Calculated properties

am-Al2O3 with a surface F concentration of 7.2 at./nm², surface Al atom (bonded to 2 F and 2 O; 2.4 Å below the surface's top heavy atom)
functional: HSE06 ΔSCF on r²SCAN+rVV10 geometries
remark: its lab check passed, but had no case like this; one small patch, and a learned potential made the glass; the surface is metastable, as it has a lower form; its calibration, in a metal, may not carry over
EB(Al 2p3/2) (E_vac = 0, calibrated to one experimental line): 81.96 eV